When OsS2 (cubic, Pa-3) is measured, the density is 9.47 g/cm³. OsS2 (P42/mnm) was studied in r2SCAN, where its theoretical density equals 8.070 g/cm3, its average nearest-neighbour interatomic distance equals 2.322 angstrom, its cell length a equals 5.330 angstrom, its lattice parameter c equals 3.685 angstrom and its avg. NN distance at the S site (3 neighbors) equals 2.336 angstrom.